Computed values

With r2SCAN, we obtain for MgCd5HfO8 (Immm) (remark: doubtful) an average electronic part of the relative permittivity of 4.584 and a polarization-averaged long-wavelength refractive index of 2.141.
Calculations on Cd₄PbSe₅ (Imm2) with r2SCAN yield a hole effective mass mh* harmonically averaged over directions of 2.297 m_e and a highest phonon frequency at q = 0 for the cell used in the calculation of 186.2 cm-1.
Calculations on Li₂RbSbBr₆ (R-3) (+1.6% (0001) biaxial strain) with PET-MAD-S 1.6 (machine-learned potential) yield a volume per atom of 35.0 Å^3/atom.
Calculations on Ta2Ru3In (P4/mmm) with r2SCAN yield a formation energy per atom of -0.40 eV atom⁻¹.
Calculations on ZnNaRbS₂ (C2/c) (+1.8% shear, axes [010] and [100]) with PBEsol yield a softest optical mode frequency at q = 0 (negative if unstable) of 41.85 cm-1, an average electronic part of the relative permittivity of 4.116 and a polarization-averaged long-wavelength refractive index of 2.029.
Calculations on CuCd₅ (Pmmm) (lattice parameters set to Ag₅Cu values) with HSE06 yield a N(E) within ~0.2 eV of EF of 0.261 states/eV per atom.
Calculations on PdKRbBr₄ (Pmmm) (at p = 6 GPa) with LDA yield a softest optical mode frequency at q = 0 (negative if unstable) of 73.57 cm-1.
With r²SCAN+D3(BJ), we obtain for GaLaO₂S (P4mm) an average electron effective mass of 0.25 m_e.
With HSE06, we obtain for IrSnTe (P21/c) (-4.5% biaxial strain in the (001) plane, other dimensions held) a calculated minimum direct band gap of 1.105 eV.
Calculations on tetragonal BaO₂ (-4.5% (110) biaxial strain) with HSE06 yield a calculated Eg of 3.72 eV.
Calculations on Ba₂SF₂ (P-3m1) with r2SCAN (remark: without LO-TO splitting) yield a top zone-centre optical mode of 265 cm-1.
Calculations on TiZrBa₂O₆ (Fm-3m) (uniaxially strained by +0.75% along [111]) with optB88-vdW yield a volume per atom of 14.1 Å^3/atom.
With SevenNet-0 (machine-learned potential), we obtain for WMo₃V₄ (Fmmm) (remark: doubtful: it relaxed to a cell whose proportions differ from the given one's by over 8%) a volume per atom of 14.7 Å^3/atom.
Calculations on Mo₂SiGe (Amm2) with LAK yield a volume per atom of 15.1 Å^3/atom.
With PBEsol, we obtain for hexagonal TiZnO₃ a volume per atom of 10.2 Å^3/atom.
Calculations on VNbZr₂N₄ (P3m1) with MS-B86bl yield a volume per atom of 10.9 Å^3/atom.
Calculations on gamma′-PdFe₃N with optB86b-vdW+SOC yield a net spin moment of 1.61 μB/atom.
With Hartree-Fock, we obtain for AuScSr₂O₆ (Fm-3m) a volume per atom of 13.0 Å^3/atom.
Calculations on SnCu₂Au₂Sb (I4mm) with r2SCAN yield a volume per atom of 18.4 Å^3/atom.
With PBEsol, we obtain for ZnInAlTe4 (I-4) a C13 of 24.62 GPa, a C33 of 45.54 GPa, a C44 of 25.75 GPa, a VRH Poisson's ratio of 0.255, a polycrystalline longitudinal elastic wave velocity vl of 3.181 km/s and a vt (polycrystal) of 1.825 km/s.
Calculations on Pt2AgAu5 (I4/mmm) with PBEsol yield a K0 of 191 GPa.
Calculations on Ba2BiNbO6 (C2/m) with SCAN+rVV10 yield a formation energy per atom of -2.78 eV atom⁻¹.
With DD-r²SCANH, we obtain for InScN₂ (Pmmn) (uniaxially strained by -3% along [001]) a calculated Eg of 2.95 eV.
With PBEsol, we obtain for KHClI (Pm) (at p = 2 GPa) (remark: without LO-TO splitting) a top zone-centre optical mode of 1194 cm-1.